Calculated properties

formula & theory & La-S distance to the leaving ligand in the reactant [Å] & total Wiberg-Mayer bond order to the leaving ligand & relaxed force constant of the bond that breaks [N/m] & Bader charge on the leaving ligand in the reactant [e] & electronic dissociation energy to unrelaxed fragments [kJ/mol] \\
\hline
the gas-phase reaction LaCl2(SMe) → LaCl2 + SMe & PBE0-D3(BJ) & 2.641 & 1.08 & 153 & -0.60 & 374 \\